DFT results

DD-r²SCANH with spin-orbit coupling gives ThTa2O7 (C2/m) a lowest direct band-to-band transition energy minus band gap in DD-r2SCANH of 0.00 eV. DD-r²SCANH with spin-orbit coupling predicts that Na2MgTe2 (Ibam) has a lowest direct band-to-band transition energy minus band gap in DD-r2SCANH of 0.00 eV. DD-r²SCANH with spin-orbit coupling gives CdZn2Se3 (Cc) a lowest direct band-to-band transition energy minus band gap in DD-r2SCANH of 0.00 eV. DD-r²SCANH with spin-orbit coupling gives BaTe2O6 (Cmcm) a lowest direct band-to-band transition energy minus band gap in DD-r2SCANH of 0.64 eV. DD-r²SCANH with spin-orbit coupling predicts that 2H-YCuO2 (P63/mmc) has a lowest direct band-to-band transition energy minus band gap in DD-r2SCANH of 0.11 eV. DD-r²SCANH with spin-orbit coupling predicts that Bi2O2S (I4/mmm) has a lowest direct band-to-band transition energy minus band gap in DD-r2SCANH of 0.77 eV. DD-r²SCANH with spin-orbit coupling predicts that AgZnGaS3 (P2_1) has a lowest direct band-to-band transition energy minus band gap in DD-r2SCANH of 0.00 eV. DD-r²SCANH with spin-orbit coupling predicts that La3GaO6 (Cmc2_1) has a lowest direct band-to-band transition energy minus band gap in DD-r2SCANH of 0.13 eV. DD-r²SCANH with spin-orbit coupling gives LaCuOTe (P4/nmm) a lowest direct band-to-band transition energy minus band gap in DD-r2SCANH of 0.00 eV. DD-r²SCANH with spin-orbit coupling gives NbO(AsO4) (P4/n) a lowest direct band-to-band transition energy minus band gap in DD-r2SCANH of 0.22 eV.